Calculated properties

[r²SCAN+rVV10] cubic BeCu (space group Pm-3m, #221), wavelength: 633, thickness: 10: color coordinate b* = 9, C* (CIE L*C*h) = 9, solar absorptivity of a planar surface = 9 %, T_vis (10 nm film) = 57 %, width of the spectral range with hyperbolic behavior = 0.00 eV